We ran PBE0-D3(BJ)//ωB97X-D3(BJ) on dissociative electron ionisation of isolated Rh(CO)2(NO) (products: Rh(CO)2, NO⁺, 2 e⁻) (remark: not checked against measurements) and found that its thermochemical threshold at 0 K is 11.44 eV.

We ran r2SCAN on an O atom (bonded to 2 Ga and 1 Zn; 2.96 Å from the defect) at interstitial H (charge -1; as a hydroxyl; nearest metals Zn at 2.4 Å, Zn at 2.5 Å, Zn at 2.6 Å, In at 2.6 Å and Ga at 2.8 Å) in amorphous InGaZnO4 (remark: not checked against measurements; a learned potential made the glass; it may ionize in a larger cell; metals trap two of the electrons, and in HSE06 such forms are almost never as stable as charge +1; without the cell's charged background, about 0.2 eV higher per unit of positive charge; with the core hole its sign may differ) and found that its O 1s binding energy shift in the initial-state approximation, relative to the O mean in the pristine film is -0.49 eV and its defect-induced initial-state shift in the O 1s binding energy of the same atom is 0.07 eV.

When a free pair of neutral niobium and xenon atoms (lowest electronic state found, the interaction energy over the bare nuclei's repulsion) is calculated with scalar-relativistic r²SCAN (remark: not checked against measurements), the screening function at an interatomic distance of 0.35 Å is 0.0935, the screening function at an interatomic distance of 0.4 Å is 0.0735, the screening function at an interatomic distance of 0.45 Å is 0.0595, the screening function at an interatomic distance of 0.5 Å is 0.0492, the screening function at an interatomic distance of 0.6 Å is 0.0341 and the screening function at an interatomic distance of 0.7 Å is 0.0232.

We ran r²SCAN+rVV10 on the etch step (*O)3SiH + HF(g) → (*O)3SiF + H2(g) (HF replacing H) on (101)-oriented α-cristobalite SiO2 with 4.9 single surface silanol groups per square nanometer (1.63 nm² cell) and found that its Si-F distance at the transition state (a bond that the reaction forms) is 2.17 Å, its H-H distance at the transition state (a bond that the reaction forms) is 0.88 Å, its fluorine–hydrogen separation in the transition state for the bond that breaks is 1.32 Å, its silicon–hydrogen separation in the transition state for the bond that breaks is 1.70 Å and its lower bound for the imaginary wavenumber at the transition state is 718 cm-1.

We ran HSE06 on polar orthorhombic Hf0.5Zr0.5O2 whose cation sites are 12.5% Al and 6.25% Ce, with 3.12% of the O sites vacant to compensate (stress-free, one quasi-random Hf13Zr13Al4Ce2O62 cell) (remark: the polar phase is strongly distorted) and found that its mean static k value at fixed strain is 28.3, its low-frequency dielectric constant along [100], the long axis, at constant strain is 21.3, its ε22(0), electronic plus ionic, at fixed strain is 27.6 and its clamped static relative permittivity along the polar axis c is 35.8.

When the 16 O atoms (those within 4 Å of the defect) at an O vacancy holding one H (charge +1; as H on metal; the missing O was bonded to 4 In; nearest metals In at 2.0 Å, In at 2.1 Å, In at 2.2 Å, In at 2.8 Å and In at 3.7 Å) in amorphous In-Ga-Zn-O (In:Ga:Zn = 4:1:1) is calculated with r2SCAN (remark: not checked against measurements; a learned potential made the glass; without the cell's charged background, about 0.2 eV higher per unit of positive charge), the average defect-induced change in the initial-state O 1s binding energy of the same atoms is 0.16 eV.

We ran rev-vdW-DF2 on an ordered monolayer of the thiol C11H22S (R-SH → RS* + ½ H2, R = undec-10-enyl) on clean W(110) (4.72 molecules per nm², 1 per cell) and found that its number of gauche torsions along the tails, Ng is 0 per cell, its mean molecule–substrate bond count is 4 per molecule and its mean S_ads–W_surf bond length is 2.67 Å.

When the C6* ring-to-chain transformation on the Al-terminated (110) surface of Al3Ta (chain-C6: a chain of bare carbon atoms, ring-C6: a ring of bare carbon atoms) is calculated with optB88-vdW//rev-vdW-DF2 (remark: the same calculation in rev-vdW-DF2 missed its lab check; the surface itself rearranges), the activation energy (Ea) relative to the adsorbed reactant state is 0.93 eV.

When the reaction O-H* + HfI4 → O-HfI3* + HI at a full inhibitor layer of acetylacetone (enol) (bound by Hacac + OH* → C5H7O2* + H2O; 3.3 per nm²), less one molecule per cell, on amorphous HfO2 surface bearing 6.7 OH groups per nm² (1.19 nm² cell) is calculated with ωB97M-V//r²SCAN+rVV10 (remark: not checked against measurements; one patch of a glass that a learned potential made), the ΔEr for forming the adsorbed products from the non-interacting reactants is -1.97 eV.

When a N substitutional on O in ordered Hf0.5Zr0.5O2 (Pc, no. 7) (polar orthorhombic phase, Hf and Zr in alternate (001) planes, charge +2, spin 1/2, on the O site with 2 Hf and 1 Zr at a mean 2.11 Å, about C1 symmetry, nucleus: Hf with 7 O at 2.07 to 2.28 Å, 3.1 Å from the atom with the most spin) is calculated with PBEsol on HSE06 geometries (remark: the isotropic part lacks core polarization), the A_iso(¹⁷⁷Hf) is 23.3 MHz and the axial hyperfine constant b of hafnium-177 with A∥ = a + 2b is 2.97 MHz.

When a Zn atom (neighbours O at 1.95, 1.98, 2.06 and 2.17 Å; nearest metal Zn at 2.72 Å; 2.54 Å from the defect) at an O vacancy (charge +2; the missing O was bonded to 3 In and 1 Zn; nearest metals Zn at 2.5 Å, In at 2.6 Å, In at 2.7 Å, In at 2.7 Å and In at 3.0 Å) in amorphous indium zinc oxide with an atomic In:Zn ratio of 5:1 is calculated with LAK on r²SCAN geometries (remark: such values missed their lab check; a learned potential made the glass), the zinc-67 quadrupolar coupling C_Q is 35.4 MHz and the EFG asymmetry parameter η is 0.79.

We ran r2SCAN on a Zn atom (bonded to 4 O; 3.79 Å from the defect) at an O vacancy (charge 0; the missing O was bonded to 3 In and 1 Ga; nearest metals Ga at 1.7 Å, In at 2.2 Å, In at 2.5 Å, In at 2.6 Å and Zn at 3.1 Å) in amorphous In-Ga-Zn-O (In:Ga:Zn = 1:3:2) (remark: not checked against measurements; a learned potential made the glass; with the core hole its sign may differ) and found that its Zn 1s binding energy shift in the initial-state approximation, relative to the Zn mean in the pristine film is 0.10 eV and its defect-induced initial-state shift in the Zn 1s binding energy of the same atom is 0.06 eV.

We ran DD-PBE0 on interstitial H in amorphous In-Ga oxide (In:Ga = 1:1) (180-atom sample no. 6, Fermi level at the conduction band minimum, against ½H2) (remark: a learned potential made the glass; not checked against measurements; includes a lasting rearrangement of the glass) and found that its minimum E_form over sites (q = -1, hydroxyl next to 2 trapped electrons) is -0.01 eV.

We ran RPBE//rev-vdW-DF2 on H2O(a) → OH(a) + H(a) on Si-terminated t-MoSi2(112) predosed to a coverage of 12.1 O atoms/nm² (1.24 nm² cell) (remark: the layer has a lower arrangement that the search missed; the surface itself rearranges; may include a further rebuilding of the surface) and found that its ΔETS relative to the clean surface (gas-phase reference for both) is -0.31 eV.

When Pt2Al (Pmma, no. 51) (r2SCAN structure, axes b < c < a) is calculated with LAK + Boltzmann transport with a constant mean free path (remark: not checked against measurements), the Δρ⊥/ρ0 (orbital, averaged over three axes, Bλ = 100 T·nm) is 3.1 %, the Δρ⊥/ρ0 (orbital, averaged over three axes, Bλ = 1000 T·nm) is 92 %, the orbital Δρ∥/ρ0 averaged over three axes at Bℓ = 100 T·nm is 1.0 % and the orbital Δρ∥/ρ0 averaged over three axes at Bℓ = 1000 T·nm is 15 %.

We ran HSE06 on interstitial C in zinc-blende InP (F-43m) (remark: a lower state may be missing; this method missed its lab check) and found that its highest stable defect charge state is 2 e and its lowest thermodynamically stable charge state is 0.00 e.

We ran rev-vdW-DF2//r²SCAN+rVV10 on the etch step HBr(g) → Br (on 3 Re) + H (on 3 Re) (HBr breaking its H-Br bond) on clean Re(0001) (1.05 nm² cell) (remark: not checked against measurements) and found that its reaction energy from the separated reactants to the product is -2.58 eV.

When the reaction Si-N + HBr → Si-Br + H-N of one molecule with one Si-N bond in Si2N2O (amorphous) (at the bond with the lowest transition state found) is calculated with PBE0-D3(BJ) on r²SCAN+rVV10 geometries (remark: barely checked against measurements; a learned potential made the glass; probably about 0.2 eV too low, to judge by coupled cluster on molecules; the molecule may have easier ways to react; the attacked bond doesn't fully break), the transition-state energy above the molecule's lowest state beside the bond is 0.25 eV.

When CF3(a) → CF2(a) + F(a) on the Ru(0001) facet is calculated with rev-vdW-DF2 (remark: this method missed its lab check), the activation energy (Ea) relative to the adsorbed reactant state is 0.10 eV.

When the gas-phase dissociation CoMe(CO) → CoMe + CO is calculated with CCSD(T)//ωB97X-D3(BJ) (remark: not checked against measurements; spin-contaminated), the bond cleavage energy at 0 K is 1.58 eV.

We ran B2GP-PLYP-D3(BJ)//ωB97X-D3(BJ) on electron-induced dipolar dissociation (DD) of an isolated SeS molecule into Se⁺ and S⁻ (remark: not checked against measurements) and found that its thermochemical threshold at 0 K is 11.39 eV.

When a complex of a C substitutional on S and a vacancy on the W sublattice in 2H-tungsten disulfide (2H polytype, at the measured lattice, charge -2, atom: W with 1 C at 2.25 Å and 5 S at 2.37 to 2.49 Å, 2.2 Å from the defect) is calculated with r2SCAN, the W Bader charge q (ground state) is 1.44 e and the Δq_Bader(W) relative to the pristine bulk is 0.06 e.

We ran scalar-relativistic LDA on a free pair of neutral zinc and gold atoms (lowest electronic state found, relative to the separate atoms) (remark: not checked against measurements) and found that its V(r = 1.4 Å) is 28.29 eV, its V(r = 1.5 Å) is 17.04 eV, its V(r = 1.6 Å) is 9.817 eV, its V(r = 1.8 Å) is 2.285 eV, its V(r = 2 Å) is -0.605 eV and its V(r = 2.2 Å) is -1.524 eV.

We ran r²SCAN+rVV10 on Y single atom + V_S(top) in free-standing GaS monolayer (where it lands from above) (remark: this method missed its lab check) and found that its signed height from the midplane of the layer, positive above is 3.18 Å.